DFT results

model structure 3 for the SiO2-on-Si(001) system, interstitial H (charge +1; 4.8 Å into the amorphous SiO2 from the interface; nearest its centre are H at 0.0 Å, O at 1.1 Å and O at 1.4 Å) in a stack
functional: PBEsol on HSE06 geometries
remark: atoms' shifts narrowly missed their lab check; one small model of the interface
initial-state Si 2p binding-energy shift caused by the defect (one atom 2.5 Å from the defect's centre): 1.13 eV
initial-state O 1s binding-energy shift caused by the defect (one atom 2.7 Å from the defect's centre): 1.10 eV
initial-state O 1s binding-energy shift caused by the defect (one atom 2.8 Å from the defect's centre): 0.96 eV
initial-state O 1s binding-energy shift caused by the defect (one atom 3.0 Å from the defect's centre): 0.82 eV
initial-state Si 2p binding-energy shift caused by the defect (one atom 3.1 Å from the defect's centre): 0.85 eV
initial-state O 1s binding-energy shift caused by the defect (one atom 3.2 Å from the defect's centre): 1.03 eV

(001)Si/HfSiO4 structure, Si dangling bond (backed by three Si) (charge +1; 1.0 Å into the Si from the interface; nearest its centre are Si at 0.0 Å, Si at 2.3 Å and Si at 2.3 Å) in a stack
functional: PBEsol on HSE06 geometries
remark: atoms' shifts narrowly missed their lab check; one small model of the interface
initial-state Si 2p binding-energy shift caused by the defect (one atom 0.0 Å from the defect's centre): 1.39 eV
initial-state Si 2p binding-energy shift caused by the defect (one atom 2.3 Å from the defect's centre, the lower in value of 2 sorts there): 0.50 eV
initial-state Si 2p binding-energy shift caused by the defect (one atom 2.3 Å from the defect's centre, the higher in value of 2 sorts there): 0.56 eV
initial-state Si 2p binding-energy shift caused by the defect (one atom 2.4 Å from the defect's centre): 0.42 eV
initial-state Si 2p binding-energy shift caused by the defect (mean over 2 atoms 3.1 Å from the defect's centre): 0.47 eV
initial-state O 1s binding-energy shift caused by the defect (one atom 3.2 Å from the defect's centre): 0.28 eV